formula; space group; case; method; remark; result
CaCuO2; P4/mmm; N substituting for O, 1 in 16; SevenNet-0 (machine-learned potential); -; energy of substitution 3.81 eV
Zr₃TaSe₈; No. 12; 2D form, 2 layers thick; r2SCAN+D3(BJ)-ATM; -; cleavage energy Ecl 0.32 J m⁻²
Zr₄S₅SeTe₂; No. 6; 2D form, 2 layers thick; r2SCAN+D3(BJ); doubtful; IP 5.36 eV
RbCuC₂; No. 131; -; OFR2; -; "computed widest band gap in the vicinity of the Fermi level 1.886 eV; computed gap between the highest occupied and lowest unoccupied levels 1.886 eV"
TaVSi; Pnma; -; r2SCAN+SOC; -; DOS within ~0.4 eV of EF 0.398 states/eV per atom
Ba₃In₂Sn₃; No. 63; cadmium incorporated on the tin sublattice (9-fold site), Cd doping level: 16.7%; r2SCAN+SOC; -; DOS within ~0.4 eV of EF 0.390 states/eV per atom
Ti₂Nb₃Ge₃; No. 193; vanadium incorporated on the titanium sublattice, 1/8 substitution; DFT-r2SCAN; doubtful: the cells may differ in a second way, such as a distortion that only some of them made, so their differences needn't come from the stated change; DOS within ~0.4 eV of EF 0.771 states/eV per atom
Ti₂MoAl₅; No. 123; niobium incorporated on the titanium sublattice (site 2 of 2), 1/8 substitution; DFT-r2SCAN; -; energy of substitution 0.26 eV